HSE06 predicts that a neutral Al-on-Sb antisite defect (Al<sub>Sb</sub>) (site 2 of 2) in tetragonal Al<sub>5</sub>P<sub>2</sub>Sb<sub>3</sub> (space group I-4m2) (periodic cell with 50 atoms) has a calculated widest gap near the Fermi level of 0.646 eV, a calculated gap between filled and empty levels of 0.646 eV, a net spin moment of the cell of 2 μB and a largest spin moment on one atom of 0.160 μB.

DSH gives a neutral Te vacancy (V<sub>Te</sub>) (next to 3 Cd and 1 Zn) in monoclinic ZnHgCd<sub>2</sub>Te<sub>4</sub> (space group Pm) (periodic cell with 32 atoms) a calculated widest gap near the Fermi level of 1.792 eV and a calculated gap between filled and empty levels of 1.792 eV.